Computed values

At the DFT-r2SCAN level, BaAuZnGe2 [I4mm] shows a D(E) averaged from about 0.2 eV below to about 0.2 eV above E<sub>F</sub> of 0.322 states/eV per atom, a direction-averaged ω<sub>p</sub> of 4.322 eV, an ab-plane unscreened plasma frequency of 4.342 eV, a Drude ħω_p (c-axis component) of 4.280 eV, a ⟨ρλ⟩ (orientational average) of 20.56 10⁻¹⁶ Ω m² and a product of resistivity and electron mean free path in the ab plane of 20.71 10⁻¹⁶ Ω m². At the DFT-r2SCAN level, TaSi [Pnma, #62] (+1% [001] uniaxial strain) (remark: without LO-TO splitting) shows a top zone-centre optical mode of 450 cm⁻¹. According to DFT-r2SCAN, Pt2SeS [Fmmm] (-0.75% uniaxial strain along [100]) has a lowest zone-centre optic mode frequency (negative when imaginary) of 76.39 cm⁻¹. According to DFT-r2SCAN, Rb<sub>2</sub>Mg<sub>2</sub>AsSb [P4mm, #99] has a conduction-band effective mass of 0.18 mₑ.